Computed values

HSE06-D3(BJ)//r²SCAN+rVV10 run on monoclinic HfO₂(1̄11) bearing 2.3 terminal OH and 2.3 bridging OH per nm² (hydroxylated), reaction O-H* + MgCp2 → O-Mg(C5H5)* + CpH (first ligand exchange), 1.31 nm² cell finished: calculated initial band gap E_g of the thin slab with its surface states = 5.93 eV, energy of the slab's highest occupied state with respect to vacuum prior to reaction = -7.75 eV, lowest unoccupied energy level of the starting slab with respect to vacuum = -1.82 eV
r²SCAN+rVV10 run on otherwise Cl-terminated Si(001)-(2×1), reaction F* + H* → HF(g) (recombinative desorption) at the two atoms of one dimer (Ge-F and Ge-H), 2.36 nm² cell (remark: its k-points omit Γ, so the gap may be too wide) finished: calculated initial band gap E_g of the thin slab with its surface states = 1.85 eV, calculated electronic gap of the thin slab model with its surface states in the TS structure = 1.83 eV, calculated band gap of the thin slab after the reaction step (surface states included, any gas-phase product removed) = 1.22 eV
HSE06-D3(BJ)//r²SCAN+rVV10 run on H/Ge(111) at a coverage of one H on every top-layer Ge atom, etch step (*Ge)GeBr3 → *GeBr + GeBr2(g) (GeBr2 leaving), 1.25 nm² cell (remark: its k-points omit Γ, so the gap may be too wide) finished: calculated energy gap E_g of the thin slab with its surface states prior to the reaction = 1.82 eV, energy of the highest occupied state of the initial slab, referenced to vacuum = -5.46 eV, pre-reaction lowest unoccupied energy level of the slab with respect to vacuum = -3.64 eV, calculated thin-slab bandgap (transition state, surface states included) = 1.20 eV, calculated band gap E_g of the thin slab after reaction (surface states included, any gas-phase product removed) = 1.82 eV, highest occupied energy level of the slab relative to vacuum after the reaction step and removal of any gaseous product = -5.16 eV
HSE06-D3(BJ)//r²SCAN+rVV10 run on biaxially strained H-passivated Si(001)-2×1 (ε = −3.0%), neutral S atom on Si's site, 2.22 nm² cell (remark: a carrier lies partly on the slab's underside; includes a rearrangement of the surface; its k-points omit Γ, so the gap may be too wide) finished: calculated E_g with S in the top atomic plane of the slab = 1.37 eV, energy of the highest occupied slab level, S in the top atomic layer, vacuum-referenced = -5.02 eV, slab LUMO energy with S in the top atomic layer, vacuum-referenced = -3.65 eV, calculated E_gap (slab with surface states), S in the second atomic layer = 1.14 eV, vacuum-aligned HOMO energy of the slab with S in the second atomic layer = -4.95 eV, LUS of the slab with S in the second atomic layer vs. E_vac = -3.81 eV
HSE06-D3(BJ)//r²SCAN+rVV10 run on hydroxylated α-phase Al₂O₃(0001) at 15.3 bridging OH per nm², reaction O-H* + (O)2TaCl3* → (O)3TaCl2* + HCl (later ligand exchange; following O-H* + TaCl5 → O-TaCl4* + HCl and then O-H* + O-TaCl4* → (O)2TaCl3* + HCl; the grafted Ta is bonded to two O and one OH of the surface), 1.37 nm² cell finished: calculated initial band gap E_g of the thin slab with its surface states = 4.89 eV, energy of the slab's highest occupied state with respect to vacuum prior to reaction = -7.72 eV, lowest unoccupied energy level of the starting slab with respect to vacuum = -2.83 eV, calculated band gap of the thin slab after the reaction step (surface states included, any gas-phase product removed) = 5.26 eV, highest occupied level of the slab relative to the vacuum level after the reaction and removal of any gaseous product = -7.68 eV, post-reaction slab LUMO (vs. vacuum, any volatile product removed) = -2.42 eV
HSE06-D3(BJ)//r²SCAN+rVV10 run on amorphous SiO₂ surface with 1.4 free OH/nm², etch step (*O)2Si(OH)2 + H2O(g) + H2O(g) → (*O)Si(OH)3 + *OH + H2O(g) (H2O breaking the Si-O back bond, with a second H2O as the proton's relay; once the site has reacted with 1 H2O), at the Si that starts bonded to O at 1.61, O at 1.63, O at 1.63 and O at 1.64 Å, whose 1.61 Å bond breaks, 1.45 nm² cell (remark: one patch of a glass that a learned potential made; one site of one small amorphous model; the surface is metastable, as it has a lower form) finished: calculated energy gap E_g of the thin slab with its surface states prior to the reaction = 7.10 eV, energy of the highest occupied state of the initial slab, referenced to vacuum = -8.76 eV, pre-reaction lowest unoccupied energy level of the slab with respect to vacuum = -1.67 eV, calculated band gap E_g of the thin slab after reaction (surface states included, any gas-phase product removed) = 6.91 eV, highest occupied energy level of the slab relative to vacuum after the reaction step and removal of any gaseous product = -8.76 eV, E_LUMO of the reacted slab (E_vac = 0, any gas product removed) = -1.85 eV
HSE06-D3(BJ)//r²SCAN+rVV10 run on otherwise H-terminated Si(001)-(2×1), reaction GeH3SiH3(g) → GeH3* + SiH3* (dissociative adsorption) at the two atoms of one dimer (bare Si and bare Si), 2.36 nm² cell (remark: its k-points omit Γ, so the gap may be too wide) finished: calculated initial band gap E_g of the thin slab with its surface states = 1.56 eV, energy of the slab's highest occupied state with respect to vacuum prior to reaction = -5.34 eV, lowest unoccupied energy level of the starting slab with respect to vacuum = -3.78 eV, calculated electronic gap of the thin slab model with its surface states in the TS structure = 1.59 eV, calculated post-reaction bandgap of the thin slab with surface states included and the products still adsorbed = 2.41 eV
HSE06-D3(BJ)//r²SCAN+rVV10 run on bare In0.5Ga0.5As(110), etch step HF(g) → F (on 1 Ga) + H (on 1 As) (HF splitting its H-F bond, starting over Ga and As), 1.46 nm² cell (remark: its k-points omit Γ, so the gap may be too wide; the alloy is an ordered stand-in) finished: calculated energy gap E_g of the thin slab with its surface states prior to the reaction = 1.97 eV, energy of the highest occupied state of the initial slab, referenced to vacuum = -5.54 eV, pre-reaction lowest unoccupied energy level of the slab with respect to vacuum = -3.57 eV, calculated thin-slab bandgap (transition state, surface states included) = 1.99 eV, calculated bandgap of the thin slab with surface states in the adsorbed-product configuration = 1.98 eV
HSE06-D3(BJ)//r²SCAN+rVV10 run on clean (110) GaP, reaction H2O(g) → OH* + H* (dissociative adsorption; OH goes to the Ga atom and H to the P atom) at two bonded surface atoms (bare Ga and bare P), 1.25 nm² cell (remark: its k-points omit Γ, so the gap may be too wide) finished: calculated initial band gap E_g of the thin slab with its surface states = 2.34 eV, energy of the slab's highest occupied state with respect to vacuum prior to reaction = -6.03 eV, lowest unoccupied energy level of the starting slab with respect to vacuum = -3.69 eV, calculated electronic gap of the thin slab model with its surface states in the TS structure = 2.40 eV, calculated post-reaction bandgap of the thin slab with surface states included and the products still adsorbed = 2.39 eV
HSE06-D3(BJ)//r²SCAN+rVV10 run on diamond(100)-(2×1), with one F on each dimer atom, etch step (*C)2(*CF)CF + HF(g) → (*C)2CF2 + *CHF (HF breaking the C-C dimer bond), 1.01 nm² cell (remark: its k-points omit Γ, so the gap may be too wide) finished: calculated energy gap E_g of the thin slab with its surface states prior to the reaction = 4.50 eV, energy of the highest occupied state of the initial slab, referenced to vacuum = -9.37 eV, pre-reaction lowest unoccupied energy level of the slab with respect to vacuum = -4.86 eV, calculated thin-slab bandgap (transition state, surface states included) = 4.10 eV, calculated bandgap of the thin slab with surface states in the adsorbed-product configuration = 4.50 eV
HSE06-D3(BJ)//r²SCAN+rVV10 run on AlN(0001) under H coverage, neutral As atom on N's site, H on three top atoms in four, 1.00 nm² cell (remark: includes a rearrangement of the surface; its k-points omit Γ, so the gap may be too wide) finished: calculated E_gap (slab with surface states), As in the second atomic layer = 3.60 eV, vacuum-aligned HOMO energy of the slab with As in the second atomic layer = -7.91 eV, LUS of the slab with As in the second atomic layer vs. E_vac = -4.31 eV, calculated gap of the thin slab with its surface states (with As in the fourth atomic layer) = 4.39 eV, highest occupied level of the slab (with As in the fourth atomic layer, relative to vacuum) = -8.48 eV, lowest unoccupied level of the slab (with As in the fourth atomic layer, relative to vacuum) = -4.09 eV
HSE06-D3(BJ)//r²SCAN+rVV10 run on β-Si₃N₄(0001) with respective NH₂ and NH surface densities of 6.0 and 6.0 nm⁻², reaction N-H* + Si3H8 → N-SiH2(SiH3)* + SiH4 (first ligand exchange), 1.50 nm² cell (remark: the saddle covers only part of the step) finished: calculated electronic gap of the thin slab model with its surface states in the TS structure = 3.94 eV